## tetragonal BaCuSe2 (P4/nmm)
r²SCAN results
formation energy: -1.3 eV/atom

## tetragonal InSc2Zr (I4/mmm)
LDA results
remark: doubtful: it includes the strain energy of another functional's geometry
formation energy: -0.3 eV/atom

## YbB6 (Pm-3m)
N12 results
remark: doubtful: it includes the strain energy of another functional's geometry
formation energy: -0.4 eV/atom

## Ni3Sn2Sb (Cmcm)
HSE06 results
remark: doubtful: it includes the strain energy of another functional's geometry
formation energy: -0.3 eV/atom

## BaPtAl2 (Cmcm)
PBEsol results
formation energy: -0.8 eV/atom

## tetragonal Al3MnRh2 (P4/mmm)
PET-OMat-S (machine-learned potential) results
formation energy: -0.8 eV/atom

## trigonal Pt5S3Se5Te2 (P3m1)
rVV10 results
formation energy: -0.3 eV/atom

## rhombohedral PdSe2Sn (R-3m)
PET-OMat-S (machine-learned potential) results
formation energy: -0.3 eV/atom

## monoclinic Hf3S5Se5Ti2 (Cm), freestanding sheet, 1 ML
HSE06+D3(BJ) results
remark: doubtful: it includes the strain energy of another functional's geometry
formation energy: -1.4 eV/atom

## CoPtSe4 (P1)
SOGGA results
remark: doubtful: it includes the strain energy of another functional's geometry
formation energy: -0.4 eV/atom

## cubic GeMg4O8Sn (F-43m)
RPA@r²SCAN results
formation energy: -2.6 eV/atom

## hexagonal BaInRh2 (P6_3/mmc)
HSE06 results
remark: doubtful: it includes the strain energy of another functional's geometry
formation energy: -0.5 eV/atom

## Ti2V3C4 (C2/m)
PET-OMAD-S (machine-learned potential) results
formation energy: -0.7 eV/atom

## tetragonal Ru5Ta4Zn (P4/mmm)
PBEsol results
formation energy: -0.3 eV/atom

## orthorhombic Hf2In3Rh2Sc (Ama2)
vdW-DF-C09 results
remark: doubtful: it includes the strain energy of another functional's geometry
formation energy: -0.6 eV/atom

## monoclinic CaI6Sr2 (C2/m), freestanding sheet, 1 ML
rVV10 results
formation energy: -2.0 eV/atom

## ZrPtSSe3 (Cm), sheet, 1 layer
MS-PBEl results
remark: doubtful: it includes the strain energy of another functional's geometry
formation energy: -0.8 eV/atom

## α-cristobalite GeO2
HSE06 results
formation energy: -1.7 eV/atom
experiment: GeO2 (phase not stated): formation enthalpy = -580 kJ/mol, or -2 eV/atom (298 K)

## Rb2TiBr4I2 (C2/m)
PBEsol results
formation energy: -1.5 eV/atom

## NiPd3Ge4 (Cc)
MACE-MPA-0 (machine-learned potential) results
formation energy: -0.4 eV/atom

## tetragonal AgAl3Ni2 (P4/mmm)
MACE-MPA-0 (machine-learned potential) results
formation energy: -0.4 eV/atom

## TaCoAl (P-62m)
MACE-MPA-0 (machine-learned potential) results
formation energy: -0.4 eV/atom

## Y3AgZn2 (P4/mmm)
r²SCAN+D3(BJ)-ATM results
formation energy: -0.4 eV/atom

## monoclinic CuRuSr2Zn6 (C2/m)
MS-B86bl results
remark: doubtful: it includes the strain energy of another functional's geometry
formation energy: -0.1 eV/atom

## trigonal Cr2InO8Sc (P-3m1)
N12 results
remark: doubtful: it includes the strain energy of another functional's geometry
formation energy: -1.9 eV/atom

## tetragonal AlIn4P3Sb2 (I-4m2)
AM05 results
remark: doubtful: it includes the strain energy of another functional's geometry
formation energy: -0.1 eV/atom

## hexagonal BaNiO3 (P6_3mc)
r²SCAN results
remark: doubtful
formation energy: -2.0 eV/atom

## orthorhombic CoErSi2 (Cmcm)
r²SCAN results
formation energy: -0.8 eV/atom

## monoclinic S2Se3Sn4 (Cm)
HSE06 results
remark: doubtful: it includes the strain energy of another functional's geometry
formation energy: -0.3 eV/atom

## BaRhPtIn2 (P4/nmm)
r²SCAN results
formation energy: -0.7 eV/atom

## trigonal Cu2InLaO4 (P-3m1)
PBEsol results
formation energy: -1.6 eV/atom

## tetragonal Al2SrTe4 (I422)
LDA results
remark: doubtful: it includes the strain energy of another functional's geometry
formation energy: -0.8 eV/atom